Computed values

When O_i–O_i in monoclinic zirconium oxide [P21/c] (charge +1, spin 1/2, about C1 symmetry, nucleus: Zr with 8 O at 2.10 to 2.28 Å, 2.22 Å from the atom with the most spin) is calculated with r²SCAN on HSE06 geometries (remark: the sign means little, as η is near 1), the quadrupole coupling eQVzz/h of ⁹¹Zr is -29.3 MHz.
When v_Zr in monoclinic HfZrO4 (HZO) [Pc] (polar orthorhombic phase, Hf and Zr in alternate (001) planes, charge -1, spin 1/2, about C1 symmetry, nucleus: Zr with 7 O at 2.09 to 2.32 Å, 2.98 Å from the atom with the most spin) is calculated with DD-PBE0 on HSE06 geometries (remark: the state is in doubt), the quadrupole coupling eQVzz/h of ⁹¹Zr is -36.6 MHz and the net spin on the atom (in its Voronoi cell) is 0.008 electrons.